First-principles data

* Hf4ZrSe10, sheet, +3% biaxial strain in its plane: LDA valence band maximum below the vacuum level 6.07 eV
* Rh3CaGe2 [P6/mmm]: r²SCAN+SOC atomic volume 17.0 Å³ per atom
* Sn2SeTe [Pmn21]: GW (G0W0 from HSE06) computed VBM–CBM gap 0.78 eV
* C5RuSe5 [C2/c]: r²SCAN+rVV10+SOC electron band mass 2.93 m_e
* cubic potassium hexachlorostannate: BLYP electron band mass 0.56 m_e
* Re2TiS4Se2 [P3m1]: r²SCAN+rVV10 computed VBM–CBM gap 0.00 eV
* Li8Pt [I4/mmm]: PET-OMat-S (machine-learned potential) compression modulus 21 GPa
* ScBr2I [C2/m], +1.2% biaxial strain in the (001) plane: r²SCAN computed smallest direct gap 3.062 eV
* PtBa2O2F2 [I4/mmm], -2.4% biaxial strain in the (110) plane: r²SCAN DOS near E_F (about ±0.2 eV) 0.346 states/eV per atom, average of the two in-plane principal stresses (tension taken as positive) -3.740 GPa
* cubic zinc peroxide, +3% uniaxial strain along [110]: r²SCAN mass density 5.497 g/cm3, average nearest-neighbor distance ⟨d_NN⟩ 1.690 Å, min. Zn–1NN distance 2.076 Å, largest Zn–ligand distance in the first coordination shell 2.132 Å, average transverse strain -0.916 %; vs experiment: unstrained ZnO2 (Pa-3): density = 5.5 g/cm³ (298 K)
* PbPdI6 [R-3m]: LAK atomic volume 44.3 Å³ per atom
* AsCl3 [R-3]: B1WC computed VBM–CBM gap 5.09 eV